- Mo2AlC (space group R3m), (11-20) surface, 7.5 Å film: r²SCAN surface energy per unit area 2.53 J m-2
- Ti₂Au₂C (space group R-3m), (10-11) slab, 7.9 Å thick: HSE06 (remark: doubtful: it includes the strain energy of another functional's geometry) surface energy per unit area 1.69 J m-2
- Zr₂MoN₃ (space group C2/m), (100) slab, 5.7 Å thick: PBEsol surface energy per unit area 2.43 J m-2
- SrCaZn₂Sn₂ (space group P3m1), (11-20) slab, 4.7 Å thick: PET-OMAD-S (machine-learned potential) surface energy per unit area 0.82 J m-2
- Cd₂HgO₃ (space group R-3m), (11-20) slab, 6.8 Å thick: PBEsol surface energy per unit area 0.65 J m-2
- MgAg₂SiTe₄ (space group I-42m), (100) slab, 6.3 Å thick: PBEsol (remark: doubtful: the cells may differ in a second way, such as a distortion that only some of them made, so their differences needn't come from the stated change) surface energy per unit area 0.19 J m-2
- ordered MgZr₀.₅Ti₀.₅ (space group P4mm), (110) slab, 8.4 Å thick: r2SCAN+D3(BJ) surface energy per unit area 1.58 J m-2
- La2Sb (space group I4/mmm), (100) surface, 9.1 Å film: PET-MAD-S 1.6 (machine-learned potential) surface energy per unit area 0.83 J m-2